We ran rev-vdW-DF2 on a Hf substitutional on Ta in TiTaW (space group P3m1, No. 156) (1-in-9 replacement) and found that its density of states within about 0.4 eV of the Fermi level is 1.173 states/eV per atom. When the (112̄0) surface of CdSnCl₆ (space group R3̄, No. 148) (9.4 Å thick) is calculated with revTPSS, the calculated smallest direct gap is 1.544 eV. When SnGe₁₁ (space group C222, No. 21) is calculated with PBEsol, the density of states within about 0.4 eV of the Fermi level is 0.058 states/eV per atom. We ran HSE06 on Zr2TiN2 (space group C2/m) (remark: doubtful: it includes the strain energy of another functional's geometry) and found that its formation energy is -1.6 eV/atom.